DFT results

KNa4Br5 in C2/m
functional: r2SCAN+rVV10
electron DOS mass m_de: 0.34 m0
effective density of states in the conduction band at 300 K: 5e+18 cm⁻³
ΔE to next CB: 2.00 eV
m_h: 2.8 m0
valence-band density-of-states effective mass: 5.2 m0
hole effective density of states (Nv) at 300 K: 2.9e+20 cm⁻³

cubic SnRhTa6 in Pm-3
functional: DFT-r2SCAN
average Bader charge of Ta: 0.44 e
average Bader charge of Rh: -1.67 e
average Bader charge of Sn: -0.96 e

M'-type TaDyO4
functional: DFT-r2SCAN
elastic stiffness C11: 330 GPa
elastic stiffness C12: 99.5 GPa
elastic stiffness C13: 131 GPa
elastic stiffness C22: 210 GPa
elastic stiffness C23: 100 GPa
elastic stiffness C33: 335 GPa

monoclinic C8H20Br2CoN4O4 in P21/c
functional: DFT-HSE06
calculated bandgap: 4.1 eV

triclinic C36H20F4N10O8 in P-1
functional: r2SCAN+rVV10
volume: 10 Å³ per atom

tetragonal Al4Co5Hf in P4/mmm
functional: DFT-r2SCAN
volume: 12 Å³ per atom

orthorhombic FeMn3 in Cmcm
functional: DFT-r2SCAN
absorption cross section per unit volume of a small sphere in water from 400 to 700 nm: 12 μm²/μm³
absorption cross section per unit volume of a small sphere in water from 700 to 1350 nm: 4.4 μm²/μm³

KPbCoCl5 in C2/c
functional: r2SCAN+U+rVV10
electron effective mass: 18.00 m0

Cu3ZnGa in Cmcm
functional: DFT-r2SCAN
plasma energy ħω_p: 7.94 eV
Fermi velocity v_F (rms): 10.3 ×10⁵ m/s
ρ·λ: 8.37 ×10⁻¹⁶ Ω m²
minimum plasma energy ħω_p: 7.24 eV
max. plasma freq.: 8.37 eV
ρ × λ (best axis): 7.68 ×10⁻¹⁶ Ω m²

rhombohedral Zn3RhMg2 in R-3m
functional: DFT-r2SCAN
shear modulus G: 55.1 GPa
elastic modulus (E): 140 GPa
transverse contraction ratio: 0.27
crystal density: 6.15 g/cm^3
B: 101 GPa
universal anisotropy index (5G_V/G_R + K_V/K_R − 6): 0.29

monoclinic Zn2GeBr6 in C2/c
functional: r2SCAN+rVV10
electron effective mass m_e* at 6° from a: 0.44 m0
electron effective mass along the b axis: 0.61 m0
electron effective mass at 6° from the normal to the ab plane: 17 m0

TbBe3P3 in R-3
functional: DFT-r2SCAN
formation energy: -0.8 eV per atom

monoclinic C3H16N2O8P2 in C2/c
functional: DFT-r2SCAN
band gap E_g neglecting spin-orbit coupling (r2SCAN): 6.45 eV

La5Ir2Au2 in Cmce
functional: DFT-r2SCAN
bulk resistivity times mean free path along the axis where the product is largest: 29.9 ×10⁻¹⁶ Ω m²

tetragonal Al2Os2LaB in P4/mmm
functional: DFT-r2SCAN
elastic stiffness C11: 385 GPa
elastic stiffness C12: 95.6 GPa
elastic stiffness C13: 58.7 GPa
elastic stiffness C33: 248 GPa
elastic stiffness C44: 86.2 GPa
elastic stiffness C66: 115 GPa

hexagonal CrCa6N5 in P63/mcm
functional: DFT-r2SCAN
largest sphere-integrated spin magnetic moment: 0.77 μB